amorphous In-Ga-Zn oxide (In:Ga:Zn = 5:1:6), Zn atom (bonded to 3 O; to 4 O without the defect; 3.77 Å from the defect) at interstitial H (charge -1; as a hydroxyl; nearest metals Zn at 2.3 Å, In at 2.5 Å, Ga at 2.8 Å, In at 3.0 Å and Zn at 3.2 Å) / DFT-r2SCAN (remark: not checked against measurements; a learned potential made the glass; it may ionize in a larger cell; metals trap two of the electrons, and in HSE06 such forms are almost never as stable as charge +1; includes a lasting rearrangement of the glass; without the cell's charged background, about 0.2 eV higher per unit of positive charge; with the core hole its sign may differ) / ΔE_B(Zn 1s, initial state) with respect to the pristine-film Zn average: 0.47 eV / Zn 1s binding energy shift without final-state effects, relative to the same atom in the absence of the defect: 0.46 eV
amorphous indium-zinc oxide (1:2 In:Zn), Zn atom (bonded to 5 O; to 4 O without the defect; 2.14 Å from the defect) at an O vacancy (charge +2; the missing O was bonded to 2 In and 2 Zn; nearest metals Zn at 2.1 Å, Zn at 2.3 Å, In at 2.4 Å, In at 2.4 Å and Zn at 2.8 Å) / DFT-r2SCAN (remark: not checked against measurements; a learned potential made the glass; includes a lasting rearrangement of the glass; without the cell's charged background, about 0.2 eV higher per unit of positive charge; with the core hole its sign may differ) / ΔE_B(Zn 1s, initial state) with respect to the pristine-film Zn average: -0.28 eV / Zn 1s binding energy shift without final-state effects, relative to the same atom in the absence of the defect: -0.06 eV
amorphous indium-zinc oxide (1:1 In:Zn), Zn atom (bonded to 4 O; 3.84 Å from the defect) at an O vacancy with one H 3.6 Å away (charge -1; as H on metal; the missing O was bonded to 1 In and 3 Zn; the metals nearest to the vacant site are In at 2.0 Å, Zn at 2.1 Å, In at 2.4 Å, In at 2.6 Å and Zn at 3.1 Å) / DFT-r2SCAN (remark: not checked against measurements; a learned potential made the glass; it may ionize in a larger cell; metals trap two of the electrons, and in HSE06 such forms are almost never as stable as charge +1; without the cell's charged background, about 0.2 eV higher per unit of positive charge; with the core hole its sign may differ) / ΔE_B(Zn 1s, initial state) with respect to the pristine-film Zn average: -0.06 eV / Zn 1s binding energy shift without final-state effects, relative to the same atom in the absence of the defect: 0.03 eV
amorphous gallium-zinc oxide (1:2 Ga:Zn), Zn atom (bonded to 5 O; 3.87 Å from the defect) at an O vacancy (charge +2; the missing O was bonded to 1 Ga and 3 Zn; nearest metals Zn at 2.1 Å, Zn at 2.3 Å, Zn at 2.5 Å, Ga at 3.1 Å and Zn at 3.3 Å) / DFT-r2SCAN (remark: not checked against measurements; a learned potential made the glass; includes a lasting rearrangement of the glass; without the cell's charged background, about 0.2 eV higher per unit of positive charge; with the core hole its sign may differ) / ΔE_B(Zn 1s, initial state) with respect to the pristine-film Zn average: 0.43 eV / Zn 1s binding energy shift without final-state effects, relative to the same atom in the absence of the defect: 0.34 eV
amorphous indium-zinc oxide (1:5 In:Zn), Zn atom (neighbours O at 1.97, 2.01 and 2.03 Å; H at 1.67 Å; nearest metal Zn at 2.67 Å; 1.67 Å from the defect) at an O vacancy holding one H (charge +1; as H on metal; the missing O was bonded to 4 Zn; nearest metals Zn at 1.9 Å, Zn at 2.0 Å, Zn at 2.2 Å, Zn at 2.3 Å and Zn at 2.7 Å) / DFT-r2SCAN (remark: not checked against measurements; a learned potential made the glass; without the cell's charged background, about 0.2 eV higher per unit of positive charge; with the core hole its sign may differ) / ΔE_B(Zn 1s, initial state) with respect to the pristine-film Zn average: 0.68 eV / Zn 1s binding energy shift without final-state effects, relative to the same atom in the absence of the defect: 0.67 eV
amorphous gallium-zinc oxide (1:5 Ga:Zn), Zn atom (bonded to 4 O; 3.03 Å from the defect) at interstitial H (charge -1; as H on metal; nearest metals Zn at 1.7 Å, Ga at 1.8 Å, Zn at 2.2 Å, Zn at 3.0 Å and Zn at 3.1 Å) / DFT-r2SCAN (remark: not checked against measurements; a learned potential made the glass; usually not the lowest form at this charge; without the cell's charged background, about 0.2 eV higher per unit of positive charge; with the core hole its sign may differ) / ΔE_B(Zn 1s, initial state) with respect to the pristine-film Zn average: -0.38 eV / Zn 1s binding energy shift without final-state effects, relative to the same atom in the absence of the defect: -0.14 eV
amorphous indium-zinc oxide (1:3 In:Zn), Zn atom (bonded to 3 O; to 4 O without the defect; 2.26 Å from the defect) at an O vacancy holding one H (charge -1; as H on metal; the missing O was bonded to 1 In and 3 Zn; nearest metals Zn at 1.5 Å, Zn at 1.9 Å, In at 2.2 Å, Zn at 2.7 Å and Zn at 2.9 Å) / DFT-r2SCAN (remark: not checked against measurements; a learned potential made the glass; it may ionize in a larger cell; metals trap two of the electrons, and in HSE06 such forms are almost never as stable as charge +1; without the cell's charged background, about 0.2 eV higher per unit of positive charge; with the core hole its sign may differ) / ΔE_B(Zn 1s, initial state) with respect to the pristine-film Zn average: 0.25 eV / Zn 1s binding energy shift without final-state effects, relative to the same atom in the absence of the defect: 0.18 eV
amorphous Ga-Zn oxide (Ga:Zn = 5:1), Zn atom (bonded to 4 O; 3.75 Å from the defect) at interstitial H (charge -1; as a hydroxyl; nearest metals Ga at 2.5 Å, Zn at 2.5 Å, Ga at 2.6 Å, Ga at 2.7 Å and Ga at 2.9 Å) / DFT-r2SCAN (remark: not checked against measurements; a learned potential made the glass; metals trap two of the electrons; without the cell's charged background, about 0.2 eV higher per unit of positive charge; with the core hole its sign may differ) / ΔE_B(Zn 1s, initial state) with respect to the pristine-film Zn average: 0.20 eV / Zn 1s binding energy shift without final-state effects, relative to the same atom in the absence of the defect: 0.04 eV
amorphous InGaZnO4 generated with a cooling rate of 3 K/ps, Zn atom (bonded to 4 O; 2.15 Å from the defect) at an O vacancy (charge +2; the missing O was bonded to 2 In and 2 Zn; nearest metals Zn at 2.1 Å, In at 2.2 Å, In at 2.3 Å, Zn at 2.5 Å and Ga at 2.7 Å) / DFT-r2SCAN (remark: not checked against measurements; a learned potential made the glass; includes a lasting rearrangement of the glass; without the cell's charged background, about 0.2 eV higher per unit of positive charge; with the core hole its sign may differ) / ΔE_B(Zn 1s, initial state) with respect to the pristine-film Zn average: 0.07 eV / Zn 1s binding energy shift without final-state effects, relative to the same atom in the absence of the defect: -0.07 eV
amorphous In-Ga-Zn oxide (In:Ga:Zn = 1:1:4), Zn atom (neighbours O at 1.94, 1.98 and 2.14 Å; H at 1.62 Å; nearest metal Zn at 2.93 Å; 1.62 Å from the defect) at an O vacancy holding one H (charge -1; as H on metal; the missing O was bonded to 1 Ga and 2 Zn; nearest metals Ga at 1.6 Å, Zn at 1.7 Å, Zn at 2.3 Å, Zn at 3.1 Å and Zn at 3.2 Å) / DFT-r2SCAN (remark: not checked against measurements; a learned potential made the glass; metals trap two of the electrons, and in HSE06 such forms are almost never as stable as charge +1; without the cell's charged background, about 0.2 eV higher per unit of positive charge; with the core hole its sign may differ) / ΔE_B(Zn 1s, initial state) with respect to the pristine-film Zn average: 0.50 eV / Zn 1s binding energy shift without final-state effects, relative to the same atom in the absence of the defect: 0.38 eV
amorphous In-Ga-Zn oxide (In:Ga:Zn = 3:1:1), Zn atom (bonded to 4 O; 2.29 Å from the defect) at interstitial H (charge +1; as a hydroxyl; nearest metals Zn at 2.3 Å, In at 2.6 Å, In at 2.6 Å, In at 2.6 Å and In at 3.0 Å) / DFT-r2SCAN (remark: not checked against measurements; a learned potential made the glass; the structure isn't a minimum in HSE06; includes a lasting rearrangement of the glass; without the cell's charged background, about 0.2 eV higher per unit of positive charge; with the core hole its sign may differ) / ΔE_B(Zn 1s, initial state) with respect to the pristine-film Zn average: 0.12 eV / Zn 1s binding energy shift without final-state effects, relative to the same atom in the absence of the defect: -0.01 eV
amorphous 1:3:6 indium-gallium-zinc oxide, Zn atom (bonded to 4 O; 3.67 Å from the defect) (the lower in shift of 2 such) at interstitial H (charge -1; as H on metal; nearest metals Zn at 1.7 Å, Zn at 1.9 Å, Zn at 2.0 Å, Zn at 3.1 Å and Zn at 3.4 Å) / DFT-r2SCAN (remark: not checked against measurements; a learned potential made the glass; usually not the lowest form at this charge; includes a lasting rearrangement of the glass; without the cell's charged background, about 0.2 eV higher per unit of positive charge; with the core hole its sign may differ) / ΔE_B(Zn 1s, initial state) with respect to the pristine-film Zn average: -0.21 eV / Zn 1s binding energy shift without final-state effects, relative to the same atom in the absence of the defect: 0.09 eV